DFT results

crystal; space group; system; method; nearest-neighbour distance dNN of Ag (neighbour: O), charge +2 [Å]; Δr(Ag) from the lattice site, q = +2 [Å]; nearest-neighbour distance dNN of Ag (neighbour: O), charge +1 [Å]; Δr(Ag) from the lattice site, q = +1 [Å]; nearest-neighbour distance dNN of Ag (neighbour: O), charge 0 [Å]; Δr(Ag) from the lattice site, q = 0 [Å]
ZnInGaO4; R3m; Ag_Zn; HSE; 1.98; 0.18; 1.98; 0.18; 2.08; 0.09